DFT (LDA) predicts that the (110) niobium carbide surface in F$\bar{4}$3m (thickness t = 8.5 Å) has a density of states within about 0.2 eV of the Fermi level of 0.436 states/eV per atom. DFT-PBEsol gives CGe$_{2}$Si in P3m1 a density of states within about 0.2 eV of the Fermi level of 0.153 states/eV per atom and a mean Fermi velocity of 4.151 10⁵ m/s. DFT (r2SCAN) gives the (110) Au$_{2}$CuSn surface in P4mm (thickness t = 5.0 Å) a density of states within about 0.2 eV of the Fermi level of 0.478 states/eV per atom. DFT-PBEsol predicts that the (010) surface of TaNb2CN2 in Imm2 (4.4 Å film) has a density of states within about 0.2 eV of the Fermi level of 0.356 states/eV per atom. DFT (r2SCAN) gives the (010) nickel diantimonide surface in Pnnm (thickness t = 12.7 Å) a density of states within about 0.2 eV of the Fermi level of 0.512 states/eV per atom. DFT-PBE gives the (11$\bar{2}$0) Ag$_{6}$Au surface in R$\bar{3}$ (thickness t = 3.8 Å) a density of states within about 0.2 eV of the Fermi level of 0.302 states/eV per atom. DFT-PBE gives the (110) B19 IrMo surface in Pmma (thickness t = 10.6 Å) a density of states within about 0.2 eV of the Fermi level of 0.897 states/eV per atom. DFT-PBE predicts that the (111) body-centered cubic thallium surface (thickness t = 16.1 Å) (remark: doubtful) has a density of states within about 0.2 eV of the Fermi level of 0.313 states/eV per atom. DFT-PBE predicts that hexagonal GeSb2Te4 in R-3m (remark: doubtful) has a density of states within about 0.2 eV of the Fermi level of 0.306 states/eV per atom. DFT (r2SCAN) predicts that the (100) CaNi$_{2}$P$_{2}$ surface in I4/mmm (thickness t = 5.8 Å) has a density of states within about 0.2 eV of the Fermi level of 0.433 states/eV per atom. DFT-PBEsol gives CHfN$_{2}$Ti$_{2}$ in Immm a density of states within about 0.2 eV of the Fermi level of 0.332 states/eV per atom. LDA (VWN) gives the (001) S-phase Al$_{2}$CuMg surface (thickness t = 14.1 Å) a density of states within about 0.2 eV of the Fermi level of 0.379 states/eV per atom. DFT-PBEsol predicts that the (11$\bar{2}$0) Cu$_{2}$Th surface in P6/mmm (thickness t = 10.8 Å) has a density of states within about 0.2 eV of the Fermi level of 0.857 states/eV per atom. RPBE predicts that the (001) C54-titanium disilicide surface (thickness t = 8.6 Å) has a density of states within about 0.2 eV of the Fermi level of 0.771 states/eV per atom. DFT-PBEsol predicts that the (10$\bar{1}$0) NiPdSi surface in P$\bar{6}$2m (thickness t = 5.3 Å) has a density of states within about 0.2 eV of the Fermi level of 0.423 states/eV per atom. DFT-PBEsol gives the (110) Mn$_{2}$NiZn surface in P4/mmm (thickness t = 4.1 Å) a density of states within about 0.2 eV of the Fermi level of 0.659 states/eV per atom, a spin polarisation near the Fermi level of -23.79 % and a largest spin moment on one atom of 3.503 μB. PW91 gives TiCrSb2 in P-3m1 (remark: doubtful) a density of states within about 0.2 eV of the Fermi level of 0.518 states/eV per atom and a spin polarisation near the Fermi level of -3.72 %. DFT (LDA) predicts that the (010) CrN$_{2}$Ta surface in Cm (thickness t = 6.2 Å) (remark: not the ground state) has a density of states within about 0.2 eV of the Fermi level of 0.580 states/eV per atom, a spin polarisation near the Fermi level of -4.18 % and a largest spin moment on one atom of 1.838 μB. DFT-PBE predicts that the (11$\bar{2}$0) CNbTa surface in P3m1 (thickness t = 7.8 Å) has a density of states within about 0.2 eV of the Fermi level of 0.632 states/eV per atom. optB88-vdW predicts that the (100) surface of AgIn in C2/m (9.6 Å film) has a density of states within about 0.2 eV of the Fermi level of 0.397 states/eV per atom. DFT (r2SCAN) gives a (100) slab of Ag$_{3}$Pd (approximately 10 Å thick, with Cd on the outermost Pd sites) a density of states within about 0.2 eV of the Fermi level of 0.334 states/eV per atom. r2SCAN+rVV10 predicts that the (111) L12 MnPt$_{3}$ surface in Pm$\bar{3}$m (thickness t = 6.7 Å) has a density of states within about 0.2 eV of the Fermi level of 0.811 states/eV per atom, a spin polarisation near the Fermi level of -16.80 % and a largest spin moment on one atom of 4.237 μB. DFT-PBE gives the (001) surface of rock-salt HfC in Fm-3m (7.0 Å film) a density of states within about 0.2 eV of the Fermi level of 0.163 states/eV per atom. DFT-PBEsol gives the (10$\bar{1}$0) NiAs-type chromium monotelluride surface in P6$_{3}$/mmc (thickness t = 10.5 Å) a density of states within about 0.2 eV of the Fermi level of 0.589 states/eV per atom, a spin polarisation near the Fermi level of 34.67 % and a largest spin moment on one atom of 3.527 μB. DFT (r2SCAN) gives the (101) Pb$_{2}$Pd surface in I4/mcm (thickness t = 11.1 Å) a density of states within about 0.2 eV of the Fermi level of 0.446 states/eV per atom. vdW-DF-cx predicts that α-molybdenum diboride has a density of states within about 0.2 eV of the Fermi level of 0.494 states/eV per atom and a mean Fermi velocity of 6.429 10⁵ m/s. PBE+D3(BJ) predicts that a freestanding sheet of SeTaTe in R3m (4 monolayers) has a density of states within about 0.2 eV of the Fermi level of 0.857 states/eV per atom. DFT (r2SCAN) predicts that the (11$\bar{2}$0) gallium selenide surface in P6$_{3}$/mmc (thickness t = 13.4 Å) has a density of states within about 0.2 eV of the Fermi level of 0.189 states/eV per atom. DFT (LDA) gives a (100) slab of AgCdLi$_{2}$ (thickness ≈ 11 Å, indexed as {110} in the underlying cubic cell) (remark: doubtful) a density of states within about 0.2 eV of the Fermi level of 0.399 states/eV per atom. DFT-PBEsol gives a (111) slab of ordered Mg$_{0.75}$Cd$_{0.25}$ (approximately 13 Å thick, with Al on the outermost Cd sites) (remark: doubtful) a density of states within about 0.2 eV of the Fermi level of 0.392 states/eV per atom. DFT-PBE predicts that a (110) slab of magnesium plumbide (approximately 10 Å thick) (remark: doubtful) has a density of states within about 0.2 eV of the Fermi level of 0.036 states/eV per atom. DFT-PBE gives a (001) slab of nickel monosilicide (approximately 8 Å thick, with Pt on the outermost Ni sites) a density of states within about 0.2 eV of the Fermi level of 0.368 states/eV per atom.